Simulation summary

- Ni7Al3 intermetallic [C2/m]: r2SCAN+rVV10 cell volume per atom 11.0 Å³ per atom
- V4Cr3 intermetallic [Cm]: GGA-PBEsol Debye temperature from elastic wave velocities 416.9 K
- nevskite (bismuth monoselenide): HSE06+D3(BJ) calculated maximum bandgap in the neighbourhood of the Fermi energy 0.222 eV, calculated HOMO-LUMO gap 0.222 eV
- ScNb2Si2 (scandium niobium silicide) [P4/mbm], (100) facet, 6.9 Å film: SevenNet-l3i5 (machine-learned potential) γ_surf 1.96 J m⁻²